DFT results

Formula	Symmetry	Theory	Excess of the least direct gap over the band gap by DD-r2SCANH [eV]
Rb2CdCl4	I4/mmm	DD-r2SCANH with spin-orbit coupling	0.48